Calculated properties

| Crystal | Space group | System | Functional | Result |
|---|---|---|---|---|
| trigonal ordered In0.5Ga0.5S | P-3m1, #164 | -1.5% biaxial strain parallel to (0001) | PBE+D3(BJ) | static permittivity 9.3 |
| rhombohedral TaNb3CO3 | R3m, #160 | - | MACE-MPA-0 (machine-learned potential) | energy of formation -1.42 eV/atom |